Computed values

| Crystal | Symmetry | System | Functional | Remark | Computed Eg [eV] |
|---|---|---|---|---|---|
| yttrium hexaboride (YB₆) | Pm3̄m | - | HISS | - | 0.00 |
| Ca2Ni2Ge | - | (100) film, about 9 Å thick (on the ordered crystal's own axes) | r2SCAN | - | 0.00 |
| PbCdSnTe₃ | Imm2 | (100) surface plane, thickness t = 8.8 Å | HSE06 | - | 0.59 |
| TlCdFBr2 | P21/m | - | r2SCAN+rVV10 | - | 3.61 |
| CdInPS | R3m | (11-20) surface, 4.1 Å film | HSE03 | - | 2.67 |
| MnFe2Co3 | Cmmm | (010) surface, 4.0 Å film | PBEsol | - | 0.00 |
| HgB₂C₈N₈ | P3̄m1 | 2D form, layer count 1 | HSE06+D3 | - | 6.45 |
| TaRuAu | I4mm | (110) surface plane, thickness t = 11.7 Å | HSEsol | - | 0.00 |
| CdZn₂SeTe₂ | I4̄m2 | (100) surface plane, thickness t = 6.4 Å | HSE06 | - | 2.11 |
| Hg3In2GaTe3I3 | P31m | - | RS-DDH | - | 1.56 |
| MgAg₂SiS₄ | I4̄2m | - | HSE06 | - | 2.67 |
| Ca₃Zn | Pnma | (010) surface plane, thickness t = 14.9 Å | OFR2 | - | 0.00 |
| Ca3Mg3In2Ga | P-62m | (10-10) surface, 13.7 Å film | HSE12 | - | 0.00 |
| Sr₂TaN₃ | C2/c | (001) surface plane, thickness t = 12.5 Å | HSE06 | - | 2.73 |
| Ga₂Al₃ | R3̄m | - | r2SCAN+SOC | - | 0.00 |
| In₂PSb | C2 | - | HSE06 | - | 0.57 |
| lithium arsenide (Li₃As) | P6₃/mmc | (0001) surface plane, thickness t = 15.6 Å | evGW0@r2SCAN | - | 2.11 |
| Y₂Zn₂Pb | P4/mbm | - | r2SCAN | - | 0.00 |
| YbPt3 | Pm-3m | (111) surface, 9.3 Å film | r2SCAN+rVV10 | 4f levels left out | 0.00 |
| Ti2CuAl3 | P63/mmc | (10-10) surface, 8.9 Å film | HSE06 | - | 0.00 |
| FeCoAl2 | Fm-3m | (110) surface, 4.0 Å film | HISS | - | 0.00 |
| Hf₄Zr₄C₄N | C2/m | - | HSE06 | - | 0.00 |
| Pd4AuZn5 | P4/mmm | (110) surface, 8.1 Å film | HSE06 | - | 0.00 |
| SrMg₂Zn₂In₂ | R3̄m | (112̄0) surface plane, thickness t = 6.9 Å | GAM | - | 0.00 |